{"formula": "reaction Ru(CH3NC(CH3)NCH2)(Me-amd)* → Ru(Me-amd)* + CH3NC(CH3)NCH2* on Ru(0001)", "case": "Me-amd: N,N'-dimethylacetamidinate", "xc": "harmonic transition-state theory on RPBE//rev-vdW-DF2", "log10 of the forward rate constant in s⁻¹ (200 °C)": 13.0, "log10 of the forward rate constant in s⁻¹ (300 °C)": 13.1, "log10 of the forward rate constant in s⁻¹ (400 °C)": 13.1, "log10 of the backward rate constant in s⁻¹ (300 °C, per site at unit coverages)": 6.2}